Simulation summary

## amorphous ternary oxide containing gallium and zinc in a mole ratio of 5 to 1, 16 O atoms (those within 4 Å of the defect) at an O vacancy with one H 2.8 Å away (charge -1; as H on metal; the missing O was bonded to 3 Ga; the metals nearest to the vacant site are Ga at 1.5 Å, Ga at 1.6 Å, Ga at 2.3 Å, Ga at 2.9 Å and Ga at 3.1 Å)
DFT-r2SCAN results
remark: not checked against measurements; a learned potential made the glass; metals trap two of the electrons; without the cell's charged background, about 0.2 eV higher per unit of positive charge
mean O 1s ΔBE (initial state, same atoms, defective minus defect-free): -0.12 eV

## amorphous ternary oxide containing indium and gallium in a mole ratio of 1 to 2, 13 non-hydroxyl O atoms (those within 4 Å of the defect) at interstitial H (charge -1; as a hydroxyl; nearest metals Ga at 2.4 Å, Ga at 2.6 Å, In at 2.7 Å, Ga at 2.9 Å and In at 2.9 Å)
DFT-r2SCAN results
remark: not checked against measurements; a learned potential made the glass; metals trap two of the electrons, and in HSE06 such forms are almost never as stable as charge +1; includes a lasting rearrangement of the glass; without the cell's charged background, about 0.2 eV higher per unit of positive charge
mean O 1s ΔBE (initial state, same atoms, defective minus defect-free): 0.05 eV

## amorphous ternary oxide containing indium and gallium in a mole ratio of 1 to 5, 11 O atoms (those within 4 Å of the defect) at interstitial H (charge -1; as H on metal; nearest metals In at 1.7 Å, Ga at 2.3 Å, Ga at 2.7 Å, Ga at 2.9 Å and Ga at 3.0 Å)
DFT-r2SCAN results
remark: not checked against measurements; a learned potential made the glass; usually not the lowest form at this charge; includes a lasting rearrangement of the glass; without the cell's charged background, about 0.2 eV higher per unit of positive charge
mean O 1s ΔBE (initial state, same atoms, defective minus defect-free): -0.03 eV